Simulation summary

[r2SCAN] YRuRhB2 (I-4m2): lightness (L*) = 71, CIE a* = -1, b* value = 1, CIELAB chroma = 1
[r2SCAN] hexagonal HfIrSn (P-62m): lightness (L*) = 75, CIE a* = -1, b* value = 0.00, CIELAB chroma = 1
[r2SCAN] CrMn2FeN (P4/mmm): lightness (L*) = 75, CIE a* = 0.00, b* value = 3, CIELAB chroma = 3
[r2SCAN] tetragonal Y2Pt3GaSn4 (P-4m2): lightness (L*) = 78, CIE a* = 0.00, b* value = 1, CIELAB chroma = 1
[r2SCAN] trigonal Ba2Rh4InSn (P-3m1): lightness (L*) = 73, CIE a* = 3, b* value = 0.00, CIELAB chroma = 3
[r2SCAN] cubic CmIr2 (Fd-3m): lightness (L*) = 85, CIE a* = 1, b* value = 3, CIELAB chroma = 3
[r2SCAN] Rh4Ir (I4/m): lightness (L*) = 92, CIE a* = -1, b* value = 3, CIELAB chroma = 3
[r2SCAN] monoclinic MgAu3In (P21/m): lightness (L*) = 89, CIE a* = -1, b* value = 5, CIELAB chroma = 5
[r2SCAN] orthorhombic Na3AgGe (Cmcm): lightness (L*) = 77, CIE a* = 2, b* value = -2, CIELAB chroma = 3
[r2SCAN] rhombohedral Ca4Pt2Au (R-3m): lightness (L*) = 72, CIE a* = -3, b* value = -1, CIELAB chroma = 3
[r2SCAN] tetragonal Cu5Au2Si (I4/mmm): lightness (L*) = 82, CIE a* = 5, b* value = 7, CIELAB chroma = 9
[r2SCAN] MgZrAs (P4/nmm): lightness (L*) = 71, CIE a* = 1, b* value = -5, CIELAB chroma = 5